compound & space group & system & method & remark & highest phonon wavenumber at q = 0 (without LO–TO splitting) [cm⁻¹] \\
\hline
Sc2SeS & R-3m & - & MACE-MPA-0 (machine-learned potential) & without LO-TO splitting & 317 \\
rhombohedral Ge$_{3}$Si$_{5}$ & R3m, rhombohedral & under uniaxial strain of +1.6% in the [0001] direction, other dimensions fixed & GFN1-xTB (tight binding) & without LO-TO splitting & 432 \\